First-principles data

α-cristobalite SiO2(101) surface with 4.9 single silanol groups/nm², reaction O-SiH3* + glycol → O-SiH2(OCH2CH2OH)* + H2 (co-reactant's ligand exchange; following O-H* + SiH3(NiPr2) → O-SiH3* + HNiPr2; the grafted Si is bonded to one O of the surface), lateral cell size 1.63 nm²
functional: transition-state theory on HSE06-D3(BJ)//r²SCAN+rVV10 with a ωB97M-V cluster correction
remark: r2SCAN+rVV10 missed its lab check on barriers; a higher saddle may lie on the way
log10(k/s⁻¹) from the adsorbed state at 300 °C: -1.4
log10(k/s⁻¹) from the adsorbed state at 400 °C: 0.5

β-Si3N4(0001) with 6.0 NH2 and 6.0 NH per nm², reaction N-H* + Fe(iPr-amd)2 → N-Fe(iPr-amd)* + HiPr-amd (first ligand exchange; iPr-amd = N,N'-diisopropylacetamidinato), 1.50 nm² cell
functional: transition-state theory on rev-vdW-DF2//r²SCAN+rVV10
remark: r2SCAN+rVV10 missed its lab check on barriers; the products lie above the transition state
log10(k/s⁻¹) from the adsorbed state at 100 °C: 3.2
log10(k/s⁻¹) from the adsorbed state at 200 °C: 5.2
log10(k/s⁻¹) from the adsorbed state at 300 °C: 6.5
log10(k/s⁻¹) from the adsorbed state at 400 °C: 7.4